DFT results

[B3LYP-D4/C-PCM with 12 explicit outer waters] aqueous [Zr(C7H4O3)(H2O)6]²⁺, square antiprismatic, singlet, ligand bound by 1 carboxyl O and 1 phenolic O; ligand, in any protonation state: salicylate: mean Zr–O(phenolic) bond length = 2.057 Å, average Zr–O(carboxyl) bond length = 2.130 Å, mean bond length ⟨Zr–Ow⟩ = 2.272 Å, number of hydrogen bonds donated to outer-sphere water molecules = 11, number of hydrogen bonds donated to the solute by outer-shell water molecules = 1